First-principles data

Compound & Symmetry & Theory & Result \\
\hline
Y2CoIrGa4 & Amm2 & r²SCAN & principal EFG component Vzz at the Co site 0.42 ×10²¹ V/m²; quadrupole asymmetry parameter for cobalt 0.38; Co quadrupolar coupling constant CQ (absolute value) 4.31 MHz; highest nuclear quadrupole resonance frequency of cobalt 0.909 MHz; principal EFG component Vzz at the Ir site -9.03 ×10²¹ V/m²; quadrupole asymmetry parameter for iridium 0.90 \\
InMo3Se3 & P63/m & r²SCAN & principal EFG component Vzz at the In site 1.11 ×10²¹ V/m²; quadrupole asymmetry parameter for indium 0.00; In quadrupolar coupling constant CQ (absolute value) 20.8 MHz; highest nuclear quadrupole resonance frequency of indium 3.46 MHz \\